Calculated properties

With HSE, we obtain for a Ga dangling bond (backed by three N) with Si in place of the Ga near the interface of Al2O3 on Al0.25Ga0.75N(0001) (0.8 Å into the Al0.25Ga0.75N from interface 1, the Ga face, (0001), of Al0.25Ga0.75N against Al2O3) (remark: one site in one model; this method missed its lab check) an E_t − E_v (+1/0), Al0.25Ga0.75N of 2.68 eV.
With HISS, we obtain for an N vacancy near the interface of Si3N4 on the polar faces of Al0.25Ga0.75N (2.3 Å into the amorphous Si3N4 from interface 2, the N face, (000-1), of Al0.25Ga0.75N against Si3N4, at a site bonded to 3 Si) (remark: one site in one model; one charge is only metastable; the glass itself may hold the carrier; the defect moves or rebonds away from this site; not converged with the cell's size; the same calculation in HSE06 missed its lab check) an E_t − E_v (-1/-3), Al0.25Ga0.75N of 5.39 eV.